Computed values

Q: What does r²SCAN give for a neutral vacancy on the tellurium sublattice (4-fold site) in ruthenium telluride (Ru₃Te₈) [R3̄] (supercell of 33 atoms, under ruthenium-rich conditions)?
A: The E_f is 3.12 eV.